the gas-phase abstraction Ru(chd)(CO)3 + NH2 → Ru(cyclo[CH2CHCHCHCHCH])(CO)3 + NH3 (chd: 1,3-cyclohexadiene) was studied in r²SCAN-D4//ωB97X-D3(BJ) (remark: the same calculation in ωB97M-V missed its lab check on activation energies), where its activation enthalpy at 298 K (from separated reactants, doublet path) equals -9.5 kJ/mol.